First-principles data

[r2SCAN+rVV10] KSbTe2 (C2/c), (110) surface: surface energy per unit area = 0.21 J m⁻²
[r2SCAN+rVV10] TaSiN2H (P3m1), (11-20) surface: surface energy per unit area = 2.67 J m⁻²
[DFT (r2SCAN)] Cr6Ca4Sr6LiO26 (P-3), (01-12) facet: surface energy per unit area = 0.67 J m⁻²
[DFT (r2SCAN)] AuSrAs (P6_3/mmc), (10-12) facet: surface energy per unit area = 0.70 J m⁻²
[DFT (r2SCAN)] double perovskite neodymium magnesium titanate, (010) facet: surface energy per unit area = 1.37 J m⁻²
[DFT (r2SCAN)] RhV4 (C2/m), (31-1) facet: surface energy per unit area = 3.04 J m⁻²
[DFT (r2SCAN)] Sr4Tc5O15 (P4/m), (110) surface: surface energy per unit area = 1.32 J m⁻²
[DFT (r2SCAN)] VBN2 (R3m), (0001) facet (remark: may be polar): surface energy per unit area = 2.32 J m⁻²
[DFT (r2SCAN)] dichromium phosphide (Pnnm), (210) facet: surface energy per unit area = 1.59 J m⁻²
[DFT (r2SCAN)] L21 AlTiMn2, (110) facet: surface energy per unit area = 1.84 J m⁻²
[DFT (PBEsol)] Ru3Rh (P63/mmc), (10-10) surface: surface energy per unit area = 2.82 J m⁻²
[DFT (r2SCAN)] iron monosilicide (P2_1/c), (10-2) facet: surface energy per unit area = 2.01 J m⁻²